Calculated properties

Zn diffusion along the coincidence interface of Cu(001) with TiN(001), surface cell ratio 13:9, misorientation 33.7°, ε1 = 1.5% and ε2 = 1.5% in TiN / DFT (PBEsol) (remark: the same calculation in r2SCAN missed its lab check; an idealized interface) / migration energy of the Zn–vacancy pair on Cu sites along [110] 0.77 eV / migration energy of the Zn–vacancy pair on Cu sites along [-110] 0.77 eV / Em(Zn_i) along [110], interstitial or interstitialcy 1.08 eV / Em(Zn_i) along [-110], interstitial or interstitialcy 1.08 eV